DFT results

PBEsol gives GaAlO₃ [Cm] (-3% biaxial strain parallel to (001)) an average volume per atom of 9.6 Å³ per atom.